DFT results

DFT (r2SCAN) gives MoCr₃ in #225 an electrons per atom (filled shells, Mo 4d) of 5.3, a band centre from the Fermi level (filled shells, Mo 4d) of -2.81 eV, an electrons per atom (filled shells, Cr 3d) of 5.0 and a band centre from the Fermi level (filled shells, Cr 3d) of -2.45 eV.

DFT (r2SCAN) gives Y2HfIr4Ga3 in P-4m2 an electrons per atom (filled shells, Y 4d) of 1.8, a band centre from the Fermi level (filled shells, Y 4d) of -2.78 eV, an electrons per atom (filled shells, Hf 5d) of 2.9, a band centre from the Fermi level (filled shells, Hf 5d) of -2.90 eV, an electrons per atom (filled shells, Ir 5d) of 8.1 and a band centre from the Fermi level (filled shells, Ir 5d) of -2.74 eV.

DFT (r2SCAN) predicts that Li₂CaRuF₈ in #65 has an electrons per atom (filled shells, Ru 4d) of 5.6, a band centre from the valence band top (filled shells, Ru 4d) of -3.71 eV, an electrons per atom (filled shells, F 2p) of 5.7 and a band centre from the valence band top (filled shells, F 2p) of -4.07 eV.

DFT (r2SCAN) predicts that ordered In₁.₅Al₀.₅F₃ in #69 has an electrons per atom (filled shells, In 5s) of 1.7, a band centre from the valence band top (filled shells, In 5s) of -2.08 eV, an electrons per atom (filled shells, In 5p) of 0.6, a band centre from the valence band top (filled shells, In 5p) of -4.03 eV, an electrons per atom (filled shells, Al 3p) of 0.5 and a band centre from the valence band top (filled shells, Al 3p) of -5.68 eV.

DFT (r2SCAN) predicts that Mo₂Rh₃Pt₃ in #187 has an electrons per atom (filled shells, Mo 4d) of 5.1, a band centre from the Fermi level (filled shells, Mo 4d) of -3.45 eV, an electrons per atom (filled shells, Rh 4d) of 8.2, a band centre from the Fermi level (filled shells, Rh 4d) of -3.13 eV, an electrons per atom (filled shells, Pt 5d) of 8.8 and a band centre from the Fermi level (filled shells, Pt 5d) of -4.38 eV.

DFT (r2SCAN) gives Ba3WO6 in Fm-3m an electrons per atom (filled shells, Ba 5p) of 5.9, a band centre from the valence band top (filled shells, Ba 5p) of -11.20 eV, an electrons per atom (filled shells, W 5d) of 3.0, a band centre from the valence band top (filled shells, W 5d) of -3.76 eV, an electrons per atom (filled shells, O 2p) of 5.2 and a band centre from the valence band top (filled shells, O 2p) of -1.67 eV.

DFT (r2SCAN) gives Sc₄RhCu₂Al in #166 an electrons per atom (filled shells, Al 3p) of 2.8 and a band centre from the Fermi level (filled shells, Al 3p) of -2.28 eV.

r²SCAN+U gives MnRh₂IrO₈ in #65 an electrons per atom (filled shells, Mn 3d) of 4.8, a band centre from the Fermi level (filled shells, Mn 3d) of -5.06 eV, an electrons per atom (filled shells, Rh 4d) of 7.0, a band centre from the Fermi level (filled shells, Rh 4d) of -3.42 eV, an electrons per atom (filled shells, Ir 5d) of 6.5 and a band centre from the Fermi level (filled shells, Ir 5d) of -4.22 eV.

r²SCAN+U gives Co₃O₂F₄ in #2 an electrons per atom (filled shells, Co 3d) of 6.9, a band centre from the valence band top (filled shells, Co 3d) of -4.08 eV, an electrons per atom (filled shells, O 2p) of 5.0, a band centre from the valence band top (filled shells, O 2p) of -3.05 eV, an electrons per atom (filled shells, F 2p) of 5.7 and a band centre from the valence band top (filled shells, F 2p) of -4.69 eV.

DFT (r2SCAN) gives TiFe₂Pd₉ in #123 an electrons per atom (filled shells, Ti 3d) of 2.7, a band centre from the Fermi level (filled shells, Ti 3d) of -2.59 eV, an electrons per atom (filled shells, Fe 3d) of 6.3, a band centre from the Fermi level (filled shells, Fe 3d) of -4.19 eV, an electrons per atom (filled shells, Pd 4d) of 9.3 and a band centre from the Fermi level (filled shells, Pd 4d) of -3.02 eV.

DFT (r2SCAN) gives Y₅Co₂Bi in #140 an electrons per atom (filled shells, Bi 6p) of 3.9 and a band centre from the Fermi level (filled shells, Bi 6p) of -2.97 eV.

DFT (r2SCAN) gives La2Zn3GaGe4 in P-4m2 an electrons per atom (filled shells, Ge 4p) of 3.2 and a band centre from the Fermi level (filled shells, Ge 4p) of -3.41 eV.

r²SCAN+rVV10 gives C15H17ClCuN2O2 in P-1 an electrons per atom (filled shells, C 2p) of 2.8, a band centre from the valence band top (filled shells, C 2p) of -5.41 eV, an electrons per atom (filled shells, O 2p) of 4.6, a band centre from the valence band top (filled shells, O 2p) of -3.99 eV, an electrons per atom (filled shells, Cl 3p) of 5.7 and a band centre from the valence band top (filled shells, Cl 3p) of -1.96 eV.

r²SCAN+rVV10 gives Ba₃TeSe₂ in #71 an electrons per atom (filled shells, Ba 5p) of 6.0, a band centre from the valence band top (filled shells, Ba 5p) of -12.27 eV, an electrons per atom (filled shells, Te 5s) of 1.8, a band centre from the valence band top (filled shells, Te 5s) of -9.14 eV, an electrons per atom (filled shells, Te 5p) of 5.4 and a band centre from the valence band top (filled shells, Te 5p) of -0.85 eV.

r²SCAN+U predicts that Cs₃AcNp₂O₉ in #164 has an electrons per atom (filled shells, Np 6d) of 1.7, a band centre from the valence band top (filled shells, Np 6d) of -2.85 eV, an electrons per atom (filled shells, Np 5f) of 3.5, a band centre from the valence band top (filled shells, Np 5f) of -1.35 eV, an electrons per atom (filled shells, O 2p) of 4.7 and a band centre from the valence band top (filled shells, O 2p) of -1.67 eV.

DFT (r2SCAN) predicts that K₃Ir₂O₆ in #148 has an electrons per atom (filled shells, K 3p) of 6.0, a band centre from the valence band top (filled shells, K 3p) of -13.45 eV, an electrons per atom (filled shells, Ir 5d) of 6.6, a band centre from the valence band top (filled shells, Ir 5d) of -4.10 eV, an electrons per atom (filled shells, O 2p) of 4.9 and a band centre from the valence band top (filled shells, O 2p) of -3.98 eV.

DFT (r2SCAN) predicts that FeCu₆Zn₅ in #65 has an electrons per atom (filled shells, Fe 3d) of 6.7, a band centre from the Fermi level (filled shells, Fe 3d) of -3.14 eV, an electrons per atom (filled shells, Cu 3d) of 9.8, a band centre from the Fermi level (filled shells, Cu 3d) of -3.46 eV, an electrons per atom (filled shells, Zn 3d) of 10 and a band centre from the Fermi level (filled shells, Zn 3d) of -7.76 eV.

r²SCAN+rVV10 predicts that Sr3La2PuTe6 in C2/m has an electrons per atom (filled shells, La 5d) of 2.2, an electrons per atom (filled shells, La 4f) of 0.2, a band centre from the Fermi level (filled shells, La 4f) of -2.53 eV, an electrons per atom (filled shells, Pu 6d) of 2.0, an electrons per atom (filled shells, Pu 5f) of 5.7 and a band centre from the Fermi level (filled shells, Pu 5f) of -0.68 eV.

DFT (r2SCAN) predicts that Y₂CoCdC in #123 has an electrons per atom (filled shells, Y 4d) of 2.3, a band centre from the Fermi level (filled shells, Y 4d) of -2.24 eV, an electrons per atom (filled shells, Co 3d) of 7.6, a band centre from the Fermi level (filled shells, Co 3d) of -2.64 eV, an electrons per atom (filled shells, Cd 4d) of 9.9 and a band centre from the Fermi level (filled shells, Cd 4d) of -9.26 eV.

DFT (r2SCAN) gives Zr5B2Te in I4/mcm an electrons per atom (filled shells, Zr 4d) of 3.2, a band centre from the Fermi level (filled shells, Zr 4d) of -1.61 eV, an electrons per atom (filled shells, B 2p) of 2.5, a band centre from the Fermi level (filled shells, B 2p) of -2.31 eV, an electrons per atom (filled shells, Te 5s) of 1.5 and a band centre from the Fermi level (filled shells, Te 5s) of -13.01 eV.

DFT (r2SCAN) predicts that Sc₂Zr₃Rh₂ in #12 has an electrons per atom (filled shells, Sc 3d) of 1.7, a band centre from the Fermi level (filled shells, Sc 3d) of -1.40 eV, an electrons per atom (filled shells, Zr 4d) of 3.1, a band centre from the Fermi level (filled shells, Zr 4d) of -1.94 eV, an electrons per atom (filled shells, Rh 4d) of 8.3 and a band centre from the Fermi level (filled shells, Rh 4d) of -3.20 eV.

r²SCAN+rVV10 predicts that C₁₁H₁₁I₂N₅O₄ in #15 has an electrons per atom (filled shells, C 2p) of 2.3, a band centre from the valence band top (filled shells, C 2p) of -5.61 eV, an electrons per atom (filled shells, H 1s) of 0.6, a band centre from the valence band top (filled shells, H 1s) of -5.44 eV, an electrons per atom (filled shells, O 2p) of 4.6 and a band centre from the valence band top (filled shells, O 2p) of -3.40 eV.

DFT (r2SCAN) gives La₂CoNiSi₄ in #38 an electrons per atom (filled shells, La 5d) of 2.4, a band centre from the Fermi level (filled shells, La 5d) of -2.78 eV, an electrons per atom (filled shells, La 4f) of 0.2, a band centre from the Fermi level (filled shells, La 4f) of -1.90 eV, an electrons per atom (filled shells, Co 3d) of 8.0 and a band centre from the Fermi level (filled shells, Co 3d) of -1.62 eV.

DFT (r2SCAN) gives Li₂AgSnF₈ in #65 an electrons per atom (filled shells, Ag 4d) of 9.3, a band centre from the valence band top (filled shells, Ag 4d) of -2.12 eV, an electrons per atom (filled shells, Sn 5s) of 0.5, a band centre from the valence band top (filled shells, Sn 5s) of -7.14 eV, an electrons per atom (filled shells, Sn 5p) of 0.7 and a band centre from the valence band top (filled shells, Sn 5p) of -4.86 eV.

DFT (r2SCAN) predicts that HoRu2Ge2 in I4/mmm has an electrons per atom (filled shells, Ho 5d) of 1.9, a band centre from the Fermi level (filled shells, Ho 5d) of -2.71 eV, an electrons per atom (filled shells, Ru 4d) of 7.5, a band centre from the Fermi level (filled shells, Ru 4d) of -2.26 eV, an electrons per atom (filled shells, Ge 4s) of 1.3 and a band centre from the Fermi level (filled shells, Ge 4s) of -9.37 eV.

DFT (r2SCAN) gives Sc₅PtIn₄ in #123 an electrons per atom (filled shells, In 5p) of 2.5 and a band centre from the Fermi level (filled shells, In 5p) of -2.54 eV.

r²SCAN+U predicts that NiW₃(PO₄)₆ in #1 has an electrons per atom (filled shells, Ni 3d) of 8.1, a band centre from the valence band top (filled shells, Ni 3d) of -2.43 eV, an electrons per atom (filled shells, W 5d) of 3.2, a band centre from the valence band top (filled shells, W 5d) of -6.24 eV, an electrons per atom (filled shells, P 3p) of 1.0 and a band centre from the valence band top (filled shells, P 3p) of -6.83 eV.

DFT (r2SCAN) gives Sc₃Pd₂Zn₄ in #12 an electrons per atom (filled shells, Sc 3d) of 2.1, a band centre from the Fermi level (filled shells, Sc 3d) of -1.80 eV, an electrons per atom (filled shells, Pd 4d) of 9.4, a band centre from the Fermi level (filled shells, Pd 4d) of -3.38 eV, an electrons per atom (filled shells, Zn 3d) of 9.9 and a band centre from the Fermi level (filled shells, Zn 3d) of -7.38 eV.

r²SCAN+rVV10 gives Na₃Th₂PaTe₆ in #12 an electrons per atom (filled shells, Te 5s) of 1.7, a band centre from the Fermi level (filled shells, Te 5s) of -11.72 eV, an electrons per atom (filled shells, Te 5p) of 4.6 and a band centre from the Fermi level (filled shells, Te 5p) of -3.37 eV.

r²SCAN+rVV10 gives PbGaBrCl₄ in #12 an electrons per atom (filled shells, Br 4p) of 5.4, a band centre from the valence band top (filled shells, Br 4p) of -0.79 eV, an electrons per atom (filled shells, Cl 3p) of 5.4 and a band centre from the valence band top (filled shells, Cl 3p) of -2.10 eV.

r²SCAN+U gives Rb2KPuO5 in Immm an electrons per atom (filled shells, Rb 4p) of 5.9, a band centre from the valence band top (filled shells, Rb 4p) of -9.76 eV, an electrons per atom (filled shells, K 3p) of 6.0, a band centre from the valence band top (filled shells, K 3p) of -12.47 eV, an electrons per atom (filled shells, Pu 6d) of 1.7 and a band centre from the valence band top (filled shells, Pu 6d) of -3.09 eV.

r²SCAN+rVV10 predicts that TlLuTe₂ in #166 has an electrons per atom (filled shells, Tl 6s) of 1.9, a band centre from the valence band top (filled shells, Tl 6s) of -5.62 eV, an electrons per atom (filled shells, Tl 6p) of 1.0, an electrons per atom (filled shells, Lu 5d) of 1.9, an electrons per atom (filled shells, Lu 4f) of 14 and a band centre from the valence band top (filled shells, Lu 4f) of -5.94 eV.